Simulation summary

WSiO4 (Cmcm), ion: Cu, by: interstitial, directions: 1 / a search for hops corrected in HSE06 (with a learned potential, which alone relaxed some or all structures) (remark: here with no correction for the supercell's size) / lowest barrier to long-range interstitial Cu migration with the HSE06 hybrid functional: 2.14 eV
rubidium tetraiodozincate (Rb2ZnI4) (P21/m) / r2SCAN / mean atomic volume: 44.7 Å³ per atom
LiAgAlBS4 (I-4) / r2SCAN / magnetic moment: 0.00 μB per atom
BaLa2CdSe5 (I4/mcm) / r2SCAN+rVV10 / magnetic moment: 0.00 μB per atom
Ca4Mg49Al6 (P321) / r2SCAN / mass density: 1.87 g/cc / E_compound − E_competing phases: 25 meV/atom / cohesive energy per atom: 1.97 eV/atom / DOS at the Fermi level: 0.37 per eV per atom
AgAlO2 (Pna21) / r2SCAN+rVV10 / shear elastic modulus: 32 GPa / modulus of elasticity in tension: 87 GPa
Ti2Pd10AgAu5In2 (C2/m) / r2SCAN / mean atomic volume: 16.1 Å³ per atom
Ca5Pd2 (C2/c) / r2SCAN / mass density: 3.26 g/cc / E_compound − E_competing phases: -4 meV/atom / cohesive energy per atom: 3.14 eV/atom / DOS at the Fermi level: 0.57 per eV per atom